DFT results

gaseous AlCl2(NH2), name: amidodichloroaluminium by ωB97X-D3(BJ) => Hirshfeld charge on the Al atom 0.56 e, Hirshfeld charge on each Cl atom -0.20 e, Hirshfeld charge on the amido ligand -0.16 e
gaseous Al(OEt)2, name: diethoxoaluminium by ωB97X-D3(BJ) => Hirshfeld charge on the Al atom 0.47 e, Hirshfeld charge on each ethoxo ligand -0.24 e, Hirshfeld spin population on the Al atom 0.85, lowest Hirshfeld spin population on one ethoxo ligand 0.06, highest Hirshfeld spin population on one ethoxo ligand 0.09